C8H12CoN2O4S (Pmc21) by r2SCAN+rVV10 -> average atomic basin volume of nitrogen from Bader analysis 11.8 Å³, average atomic basin volume of hydrogen from Bader analysis 5.7 Å³, average atomic basin volume of cobalt from Bader analysis 9.7 Å³, average atomic basin volume of carbon from Bader analysis 10.4 Å³, average atomic basin volume of oxygen from Bader analysis 14.7 Å³, average atomic basin volume of sulfur from Bader analysis 3.5 Å³
BaAu4Bi2 (I4/mmm) by r2SCAN+rVV10 -> unscreened Drude plasma frequency ħω_p 5.61 eV, lowest plasmon frequency 10.95 eV, −ε′/ε″ (633 nm) 0.38, absorptance averaged over the solar spectrum in the opaque limit 35 %, T_lum (film thickness 10 nm) 28 %, width of the hyperbolic frequency range 0.00 eV
UOF4 (uranium oxytetrafluoride) (R3m) by r²SCAN -> n(F 2p) per atom summed over filled states 5.3, barycentre of the filled part of the F 2p band referenced to the valence band edge E_v -2.30 eV
YAg5Cl8 (I-4) by r²SCAN -> electron density-of-states effective mass 0.34 mₑ, effective density of states at the conduction band edge at 300 K 5e+18 cm^-3, energy separation to the next conduction band 1.23 eV, hole effective mass 1.8 mₑ, density of states effective mass of holes 4.0 mₑ, effective valence band density of states (300 K) 2e+20 cm^-3